PET-OMat-S (machine-learned potential) run on CrCoPt2 [P4/mmm] finished: K0 = 171 GPa
PBEsol run on K2SnSeTe [No. 11] finished: K0 = 15 GPa
HSE06 run on CsLiCdTe2 [I-4m2] finished: K0 = 18 GPa
PBEsol run on NbMoW12Al2 [No. 12] finished: K0 = 277 GPa
HSEsol run on NbNi3 [P63/mmc] finished: K0 = 250 GPa
PBEsol run on K4AuCuP2 [No. 12] finished: K0 = 26 GPa
PET-OMat-S (machine-learned potential) run on Pb4Sn4Se3Te5 [No. 8] finished: K0 = 30 GPa
PET-OMAD-S (machine-learned potential) run on YTi2Rh2 [No. 139] finished: K0 = 127 GPa
PBEsol run on NbCrP [No. 189] finished: K0 = 251 GPa
PBEsol run on CoNi4 [No. 87] finished: K0 = 233 GPa
PBEsol run on Mg2Cd3S2Se3 [No. 8] finished: K0 = 53 GPa
PET-OMat-S (machine-learned potential) run on Ta2NbCN2 [P3m1] finished: K0 = 312 GPa
MACE-MPA-0 (machine-learned potential) run on LaSc3Co4Ge2Si2 [No. 107] (remark: doubtful: it relaxed to a cell whose proportions differ from the given one's by over 8%) finished: K0 = 81 GPa
BEEF-vdW run on Ru2Cu7Al3 [No. 156] finished: K0 = 140 GPa
MACE-MPA-0 (machine-learned potential) run on ScMnFe4 [No. 216] finished: K0 = 128 GPa
PBEsol run on YCo2AlC [No. 63] finished: K0 = 151 GPa
MEAM (force field) run on Co2Al [Cmmm] (remark: doubtful: it relaxed to a cell whose proportions differ from the given one's by over 8%) finished: K0 = 183 GPa
r2SCAN run on ZrAg4 [No. 12] finished: K0 = 108 GPa
MACE-MPA-0+D3(BJ) (machine-learned potential) run on In4TeS3 [No. 6] (remark: doubtful: it relaxed to a cell whose proportions differ from the given one's by over 8%) finished: K0 = 39 GPa
MACE-MPA-0 (machine-learned potential) run on ZnHgGe2P2As2 [P1] finished: K0 = 66 GPa
MACE-MPA-0 (machine-learned potential) run on In3AlGa2Sb6 [No. 157] finished: K0 = 44 GPa
PET-OMat-S+D3(BJ) (machine-learned potential) run on Bi2Sb2SeTe5 [P2/m] finished: K0 = 39 GPa
PET-OMat-S (machine-learned potential) run on Cs2KI3 [No. 164] finished: K0 = 9 GPa
PBEsol run on Y2Ir6AlB3 [P-6m2] finished: K0 = 236 GPa